Simulation summary

Task: estimate the r2SCAN+rVV10 result for TlCr(SeO4)2 [P-3].
Answer: calculated density 5.19 g/cc, formation energy with respect to competing phases 5 meV atom⁻¹ and cohesion energy 4.01 eV/atom